Calculated properties

At the r²SCAN level, CoNi3Si4Y2 (P-4m2) shows a volume dependence of the magnetic moment, ∂ln m/∂ln V of 2.36 and a K of 147 GPa.
According to r2SCAN+U, CdMn2O6Sn (R3) has an effective mass of electrons in the (001) plane of 1.7 m0 and an electron effective mass along c of 1.2 m0.
At the r²SCAN level, Cu4Ge4La3 (Immm) shows a Bader volume averaged over La sites of 22.3 Å^3, a Bader volume averaged over Cu sites of 16.5 Å^3 and a Bader volume averaged over Ge sites of 22.4 Å^3.
According to r2SCAN+rVV10 shifted to the HSE06 gap, C2H2CaO4 (P43212) has a static index of refraction (electronic only) of 1.57, an electronic contribution to the dielectric constant of 2.48, a refractive index n (λ = 589 nm) of 1.59, a Δn(λ → ∞) of 0.058, a birefringence at 589 nm of 0.063 and an Abbe number V_d of 56.
At the r²SCAN level, BaNbF6 (C2/m) shows a volume magnetization μ_0M of 0.096 T.
At the r²SCAN level, Fe4MgV (F-43m) shows an average QTAIM charge of Mg of 1.57 e, an average QTAIM charge of V of 0.72 e and an average QTAIM charge of Fe of -0.57 e.
According to r²SCAN, BBi2Sc6 (Fm-3m) has an electric field gradient V_zz at Sc of -8.36 ×10²¹ V/m², an electric field gradient asymmetry η at the scandium nucleus of 0.00, an abs(C_Q) for Sc of 44.5 MHz, a frequency of the uppermost Sc NQR line of 9.53 MHz, an electric field gradient V_zz at B of 0.00 ×10²¹ V/m² and an electric field gradient V_zz at Bi of 0.00 ×10²¹ V/m².
According to r2SCAN+rVV10, BiBr6LiTl2 (P2_1/c) has an energy above the convex hull of 21 meV/atom, a cohesive energy (E_coh) of 2.84 eV per atom, a ρ_calc of 5.91 g/cm^3 and a DFT+SOC formation energy of -0.992 eV per atom.